Calculated properties

[r²SCAN] Y2CdZnAs2O2 (P-4m2): electron effective mass = 1.22 electron masses
[HSE06+D3(BJ)] Sn5S8Se2 (C2/m) (remark: doubtful: the k-points may have missed a band edge, or a crossing of bands): electron effective mass = 0.41 electron masses
[MS1] orthorhombic NaH₃O₂ (Pbca, orthorhombic), ultrathin sheet, 1 layer: electron effective mass = 0.72 electron masses
[r2SCAN+D3(BJ)] Cd4HgS4Se (R3m): electron effective mass = 0.11 electron masses